Calculated properties

1. hydroxylated α-cristobalite SiO$_2$(101) (single silanols, 4.9 OH/nm²), band of the antisymmetric Al-C stretch of CH3 bonded to two Al (mixed with the symmetric Al-C stretch of CH3 bonded to Al; one mode per cell) at the reacting site after the step O-SiMe3* + Al2Me6 → O-Al2Me5* + SiMe4 (earlier: SiMe3(NMe2) binds at O-H and loses NMe2 as HNMe2), 1.6 nm² surface cell: r2SCAN+rVV10 (remark: such values missed their lab check in r2SCAN+rVV10; the product may have lower forms) ω$_{harm}$ 526 cm-1, harmonic vibrational frequency upon H-to-D isotopic substitution 478 cm-1